DFT results

[r²SCAN+rVV10 on rescaled r²SCAN geometries] IrAl (Pm-3m), Cl trapped at a vacancy of Al (remark: not checked against measurements; the real crystal is probably full of vacancies, unlike this ideal one; the small cell strains the interstitial, raising its energy): log10 of the vacancy-to-host-atom ratio at which half of the chlorine is trapped at 100 °C = -56.3, log10 of the vacancy-to-host-atom ratio at which half of the chlorine is trapped at 400 °C = -31.3, log10 of the vacancy-to-host-atom ratio at which half of the chlorine is trapped at 800 °C = -19.7